First-principles data

Compound, Space group, System, Functional, Remark, Result
Cu-site Ru at the Al-terminated θ-CuAl2(001)–BLG coincidence interface, -, "solute coverage of one atom per 1.08 nm², surface unit cells matched 3:20, relative rotation 15°, 3.5% and -0.4% strain on graphene", r²SCAN+rVV10, "not checked against measurements; an idealized interface, with no sites tried inside the graphene", substitutional-solute segregation energy to the CuAl2 fracture surface from bulk CuAl2 (negative for favorable segregation) -0.24 eV
monoclinic As2Se3, P21/c, "K on As's site, on the 4e site with 3 Se neighbours at a mean 2.42 Å", DD-RSH-CAM, -, "shortest K–Se separation, defect charge 0 3.14 Å; K off-site displacement, q = 0 1.07 Å; shortest K–Se separation, defect charge -2 3.10 Å; K off-site displacement, q = -2 0.83 Å"
gadolinium-doped wurtzite GaN (33.3% of cation sites), -, "(0001) layer under equibiaxial strain of 0%, one Ga32Gd16N48 special quasi-random cell, domain-wall-free polarity inversion through the h-BN-like layered structure", r²SCAN+rVV10, not checked against measurements, activation barrier for ferroelectric switching 353.4 meV per formula unit; end-point energy difference of the switching path (final minus initial) at fixed dopant arrangement 0.9 meV per formula unit
clean (0001) surface of Co, -, "reaction Br* + H* → HBr (ligand's removal by adsorbed hydrogen; following HBr → Br* + H*), slab model with a 0.84 nm² lateral cell", transition-state theory on RPBE//r²SCAN+rVV10, not checked against measurements; a higher saddle may lie on the way; a lower path may exist, log10 of k in 1/s for the activated step at a temperature of 100 °C -9.1; log10 of k in 1/s for the activated step at a temperature of 200 °C -4.1; log10 of k in 1/s for the activated step at a temperature of 300 °C -0.8; log10 of k in 1/s for the activated step at a temperature of 400 °C 1.5
In-Ga-O in the amorphous phase (In:Ga at. ratio 1:1), -, "O atom (neighbours Ga at 1.92 Å (which has 4 O), In at 2.15 Å (5 O), In at 2.25 Å (6 O), In at 2.34 Å (6 O); 3.96 Å from the defect) at an O vacancy (charge +2; the missing O was bonded to 1 In and 2 Ga; nearest metals Ga at 2.1 Å, In at 2.3 Å, Ga at 2.4 Å, Ga at 3.0 Å and In at 3.5 Å)", LAK on r²SCAN geometries, such values missed their lab check; a learned potential made the glass, C_Q (e²qQ/h) of ¹⁷O 3.60 MHz; electric-field-gradient (EFG) asymmetry η 0.36
(2×1)-reconstructed Si(100) surface with each dimer atom capped by a single H, -, "band of the C-C stretch of CH2 bonded to C and Si (mixed with the rock of CH3 bonded to C; C-C stretch of CH3 bonded to C; one mode per cell) at the reacting site after the step Si-H* + Si(nPr)(OMe)3 → Si-Si(nPr)(OMe)2* + MeOH, computational cell 1.2 nm² in area", PBEsol, "not checked against measurements; the product may have lower forms; rough, from few k-points", "infrared band strength per cell, summed over the two in-plane axes 1.5 km/mol"
gaseous PMe2(NEtMe), -, name: (ethylmethylamino)dimethylphosphine, binary-encounter-Bethe (BEB) theory on G0W0 levels//ωB97X-D3(BJ), not checked against measurements, 70 eV total electron ionisation (EI) cross-section 21.9 Å²; 100 eV total electron ionisation (EI) cross-section 21.1 Å²; 200 eV total electron ionisation (EI) cross-section 16.4 Å²; 500 eV total electron ionisation (EI) cross-section 9.47 Å²; 1000 eV total electron ionisation (EI) cross-section 5.70 Å²
cubic In2O3, -, "N_O–W_In center, ground-state configuration in each charge state", HSE06, the pair may not be bound; an unsure charge correction; not checked against measurements, "dε(+4/+2)/dP, referenced to the VBM -32 meV/GPa; pressure derivative of the (+4/+2) level depth below the conduction-band minimum 69 meV/GPa"
α-In2Se3-type monolayer of Al2Se2Te (Se-Al-Se-Al-Te from the bottom), -, "reversed form (fourfold metal above) on the polar form's lattice, polar form being the one with its fourfold metal below", PBEsol, "not checked against measurements; the gap closes away from the polar form, so it's sensitive to the k-mesh", relative energy (polar phase set to zero) 79.00 meV per 5-atom cell
amorphous In-Ga-Zn oxide (In:Ga:Zn = 3:1:1), -, "Zn atom (bonded to 3 O at 1.88 to 1.93 Å), defect-free, quenched sample 6", r²SCAN with semicore states, such values missed their lab check; a learned potential made the glass, zinc-67 quadrupolar coupling C_Q 53.3 MHz
reaction Al(C2H5)(Cp)* → Al(Cp)* + C2H5* on Al/Cu-terminated η2-CuAl(001) (axes b < c < a), -, -, harmonic transition-state theory on optB88-vdW//rev-vdW-DF2, the same calculation in rev-vdW-DF2 missed its lab check on barriers, "log₁₀ of the forward rate constant kf (s⁻¹) at 200 °C 9.4; log₁₀ of the forward rate constant kf (s⁻¹) at 300 °C 10.2; log₁₀ of the forward rate constant kf (s⁻¹) at 400 °C 10.7; log10 kb (s⁻¹ per site, unit coverages) at 300 °C 8.1"
rutile TiO2, No. 136, "point defect Ir_Ti, total spin moment of 0 μB in the -1 charge state and 1 μB in the -2 charge state", DD-r²SCAN, depends on the cell's size, configuration coordinate displacement ΔQ for the -1/-2 transition 2.26 amu^½ Å; maximum atomic displacement between charge states -1 and -2 0.09 Å
"In-Ga-Zn oxide (amorphous, 5:1:6 metal atomic ratio)", -, "O atom (bonded to 1 In and 3 Zn; 3.81 Å from the defect) at interstitial H (charge +1; as a hydroxyl; nearest metals Zn at 2.4 Å, Zn at 2.4 Å, In at 2.6 Å, Ga at 2.7 Å and In at 2.9 Å)", r2SCAN, such values missed their lab check; a learned potential made the glass, C_Q (e²qQ/h) of ¹⁷O 1.84 MHz; electric-field-gradient (EFG) asymmetry η 0.55
gaseous Se(NH2)(NHtBu), -, name: amido(tert-butylamido)selenium, ωB97M-V//ωB97X-D3(BJ), the ion is at best metastable, energy change of the cation on relaxation from the neutral geometry -1.03 eV
beta-Ga2O3, No. 12, "point defect Si_i, q = +4, without phonon-carrier scattering, orientational average", r²SCAN + T-matrix and Boltzmann transport, "this method missed its lab check on dopants that give free carriers; the defect's scattering is probably a little low; rough, as a distortion around the defect is nearly unstable", "lattice thermal conductivity at 300 K for a defect concentration of 1 × 10¹⁷ cm⁻³ 18.7 W/m-K; phonon thermal conductivity at 300 K and a defect density of 1 × 10¹⁸ cm⁻³ 18.3 W/m-K; lattice thermal conductivity at 300 K for a defect concentration of 1 × 10¹⁹ cm⁻³ 16.1 W/m-K; κ_latt(300 K) at a defect concentration of 1×10²⁰ cm⁻³ 9.39 W/m-K; κph (T = 300 K, n_def = 1 × 10²¹ cm⁻³) 3.84 W/m-K"
InGaZnO4 (R3m) with Sc on 11.1% of the Ga sites (1.4×10²¹ cm⁻³), -, "crystal with Ga and Zn in separate layers, periodic array of neutral dopants, at the undoped r2SCAN lattice, no spin-orbit coupling", LAK on r²SCAN geometries, not checked against measurements, impurity potential seen by electrons 1.51 eV from EC at a crystal momentum transfer of 0.73 Å⁻¹ (rms matrix element × V_cell) 57 eV Å³